Simulation summary

compound; symmetry; functional; remark; magnetization M [Bohr magnetons per atom]
yttrium tantalum oxide YTa₂O₆; Pmc2₁, #26; r²SCAN; the magnetic order is undecided; 0.0